First-principles data

DFT (PBEsol) predicts that BaRhTeO6 [P312] has a bulk modulus B0 of 98 GPa.

MACE-MPA-0+D3(BJ) (machine-learned potential) gives Ca2SCl2 [R-3m] a bulk modulus B0 of 24 GPa.

MACE-MPA-0 (machine-learned potential) gives AlAgMg2S4 [I-42m] a bulk modulus B0 of 58 GPa.

PET-OMat-S (machine-learned potential) predicts that Bi2FeZr3Hf3 [P-62m] has a bulk modulus B0 of 101 GPa.

DFT (PBEsol) predicts that In3Pt2RhLa3 [P-62m] has a bulk modulus B0 of 97 GPa.

MACE-MPA-0 (machine-learned potential) gives FeMn2B2 [P4/mbm] a bulk modulus B0 of 219 GPa.

Stillinger-Weber (force field) predicts that Cd2Zn6SeTe7 [Pmm2] has a bulk modulus B0 of 59 GPa.

r2SCAN meta-GGA gives RuFeK2S6 [R3m] a bulk modulus B0 of 36 GPa.